Computed values

B on a lattice site adjacent to a Si vacancy in elemental silicon (Si) (charge 0, spin 1/2, about Cs symmetry, nucleus: Si with 4 Si at 2.36 Å, 3.81 Å from the atom with the most spin) was studied in PBEsol on HSE06 geometries (remark: the isotropic part lacks core polarization), where its isotropic HFCC of ²⁹Si equals -21.6 MHz and its axial component b of the ²⁹Si hyperfine tensor (A∥ = a + 2b) equals -3.87 MHz.